formula	space group	system	functional	DOS within ~0.2 eV of EF [states/eV per atom]
InZr2N	Cmcm	(001) surface, thickness t = 9.2 Å	r2SCAN meta-GGA	0.527
ZnAuRh2Ba4	P-6m2	(11-20) surface, thickness t = 9.0 Å	r2SCAN meta-GGA	0.630